Computed values

With r2SCAN-D4/SMD//B3LYP-D4, we obtain for aq. Br$_{2}$ oxidation of Al(OH)$_{2}$(H$_{2}$O)-NH$_{2}$ (Al-N bond, AlN cluster model) (1 M etchant, +3 explicit H2O, multi-step oxidation) (remark: this method missed its lab check; includes the metal's uptake of water; the metal may hold too few waters) a Gibbs energy of the reactant complex relative to the separated reactants (25 °C) of 12.7 kJ/mol, a Gibbs energy of the first transition state relative to the separated reactants (N-Br forms, 25 °C) of 93.7 kJ/mol, a Gibbs energy of the first intermediate relative to the separated reactants (with the bond whole and no new group other than water on the metal, 25 °C) of 9.0 kJ/mol, a Gibbs energy of the second intermediate relative to the separated reactants (with the bond whole and no new group other than water on the metal after the oxidant has split, 25 °C) of 9.3 kJ/mol and a Gibbs energy of the product complex relative to the separated reactants (25 °C) of 3.4 kJ/mol.
With PBE0-D3(BJ)/SMD//B3LYP-D4, we obtain for the HfF$_{3}$-NHHf(OH)$_{3}$ + H2O reaction (aq, Hf–N cleavage, cluster model of oxidized Hf nitride surface) (hydrolysis in pure water, 3 additional explicit water molecules) (remark: this method missed its lab check; includes the metal's uptake of water; the metal may hold too few waters; forms with a further bridge, which can be much lower, were left out) a Gibbs energy of the reactant complex relative to the separated reactants (25 °C) of -173.5 kJ/mol, a Gibbs energy of the transition state relative to the separated reactants (Hf-N breaks, 25 °C) of -117.4 kJ/mol and a Gibbs energy of the product complex relative to the separated reactants (25 °C) of -209.9 kJ/mol.
Calculations on aq. H$_{2}$O$_{2}$ oxidation of GeH$_{2}$(SiH$_{3}$)-SiH$_{3}$ (Ge-Si bond, SiGe cluster model) (1 M etchant, +4 explicit H2O, multi-step oxidation) with r2SCAN-D4/SMD//B3LYP-D4 (remark: this method missed its lab check) yield a Gibbs energy of the reactant complex relative to the separated reactants (25 °C) of 27.3 kJ/mol, a Gibbs energy of the intermediate relative to the separated reactants (with the bond whole, 25 °C) of 87.8 kJ/mol, a Gibbs energy of the second transition state relative to the separated reactants (Ge-O forms, Ge-Si breaks, O-O breaks and H transfer, 25 °C) of 85.6 kJ/mol and a Gibbs energy of the product complex relative to the separated reactants (25 °C) of -387.6 kJ/mol.
Calculations on the aqueous cleavage of the Ge-O bond of Ge(OH)3-OSiH3 (a cluster model of SiGe's oxide) by oxalic acid (3 further explicit waters, etchant at 1 mol/L, associative path) with PBE0-D3(BJ)/SMD//B3LYP-D4 (remark: this method missed its lab check) yield a Gibbs energy of the reactant complex relative to the separated reactants (25 °C) of 21.7 kJ/mol, a Gibbs energy of the first transition state relative to the separated reactants (Ge-O forms, 25 °C) of 41.5 kJ/mol, a Gibbs energy of the first intermediate relative to the separated reactants (adduct, 25 °C) of 37.4 kJ/mol, a Gibbs energy of the second transition state relative to the separated reactants (H transfer, 25 °C) of 40.5 kJ/mol, a Gibbs energy of the second intermediate relative to the separated reactants (adduct, 25 °C) of 17.8 kJ/mol and a Gibbs energy of the third transition state relative to the separated reactants (Ge-O forms and 3 H transfers, 25 °C) of 52.2 kJ/mol.
With ωB97M-V/C-PCM//B3LYP-D4, we obtain for bond-breaking attack by aqueous HF, with H$_{3}$O⁺ present, on the Zr–O bond of the Zr-silicate model cluster ZrF$_{3}$–OSi(OH)$_{3}$ (reactants plus 3 explicit H2O, preformed etchant complex conc. 1 M, incoming group attaches to the metal first) (remark: this method missed its lab check; includes the metal's uptake of water; the metal may hold too few waters; forms with a further bridge, which can be much lower, were left out) a Gibbs energy of the reactant complex relative to the separated reactants (25 °C) of -78.7 kJ/mol, a Gibbs energy of the first transition state relative to the separated reactants (Zr-F forms, 25 °C) of -53.9 kJ/mol, a Gibbs energy of the first intermediate relative to the separated reactants (with the bond whole and a new group other than water on the metal, 25 °C) of -53.0 kJ/mol, a Gibbs energy of the second intermediate relative to the separated reactants (with the bond whole and a new group other than water on the metal, 25 °C) of -96.0 kJ/mol, a Gibbs energy of the third transition state relative to the separated reactants (H transfer, 25 °C) of -84.3 kJ/mol and a Gibbs energy of the third intermediate relative to the separated reactants (with the bond whole and a new group other than water on the metal, 25 °C) of -89.8 kJ/mol.
Calculations on the Si-Si bond of Si(OH)F-Si on an edge of an H-terminated ten-atom silicon cluster (a (100) surface model), oxidized by H$_{2}$O$_{2}$ in the presence of NH$_{3}$ in water (1 mol dm⁻³ preassociated etchant, 3 further water molecules treated explicitly, oxidation in more than one elementary step) with PBE0-D3(BJ)/SMD//B3LYP-D4 (remark: this method missed its lab check) yield a Gibbs energy of the reactant complex relative to the separated reactants (25 °C) of -0.8 kJ/mol, a Gibbs energy of the first transition state relative to the separated reactants (Si-O forms and H transfer, 25 °C) of 45.4 kJ/mol, a Gibbs energy of the intermediate relative to the separated reactants (adduct, 25 °C) of 7.6 kJ/mol, a Gibbs energy of the second transition state relative to the separated reactants (Si-O forms, Si-Si breaks, O-O breaks and H transfer, 25 °C) of 12.7 kJ/mol and a Gibbs energy of the product complex relative to the separated reactants (25 °C) of -498.8 kJ/mol.
Calculations on Mo-O bond breaking by HF$_{2}$⁻(aq) in MoO$_{3}$ modeled as a MoO$_{2}$(OH)-OMoO$_{2}$OH cluster (1 more explicit water molecule(s), etchant 1 M, mechanism in which the metal first takes up the new group) with PBE0-D3(BJ)/SMD//B3LYP-D4 (remark: this method missed its lab check; includes the metal's uptake of water; the metal may hold too few waters; with so few waters the separated reactants lie too high, so the etchant seems too reactive; forms with a further bridge, which can be much lower, were left out) yield a Gibbs energy of the reactant complex relative to the separated reactants (25 °C) of -22.0 kJ/mol, a Gibbs energy of the first transition state relative to the separated reactants (Mo-F forms and H transfer, 25 °C) of 0.0 kJ/mol, a Gibbs energy of the first intermediate relative to the separated reactants (with the bond whole and a new group other than water on the metal, 25 °C) of -27.5 kJ/mol, a Gibbs energy of the second transition state relative to the separated reactants (Mo-F forms and H transfer, 25 °C) of -17.1 kJ/mol, a Gibbs energy of the second intermediate relative to the separated reactants (with the bond whole and a new group other than water on the metal, 25 °C) of -34.4 kJ/mol and a Gibbs energy of the third transition state relative to the separated reactants (Mo-O breaks and H transfer, 25 °C) of -7.9 kJ/mol.
With DLPNO-CCSD(T)/CBS//B3LYP-D4 plus ωB97M-V/SMD solvation, we obtain for the aqueous cleavage of the Si-Si bond of SiH2(NH2)-SiH3 (a cluster model of silicon-rich nitride) by water (associative reaction in pure water with 3 more waters included explicitly) (remark: this method missed its lab check) a Gibbs energy of the reactant complex relative to the separated reactants (25 °C) of 17.3 kJ/mol, a Gibbs energy of the first transition state relative to the separated reactants (Si-O forms and 4 H transfers, 25 °C) of 84.5 kJ/mol, a Gibbs energy of the first intermediate relative to the separated reactants (adduct, 25 °C) of -6.3 kJ/mol, a Gibbs energy of the second transition state relative to the separated reactants (Si-Si breaks, 25 °C) of 71.1 kJ/mol, a Gibbs energy of the second intermediate relative to the separated reactants (with the bond broken and a new group on the center, 25 °C) of 58.5 kJ/mol and a Gibbs energy of the product complex relative to the separated reactants (25 °C) of -103.1 kJ/mol.